DFT results

| Crystal | Symmetry | Method | Remark | Highest zone-center phonon frequency [cm-1] |
|---|---|---|---|---|
| CsCl-type ruthenium monosilicide | Pm-3m | DFT-PBE | without LO-TO splitting | 220 |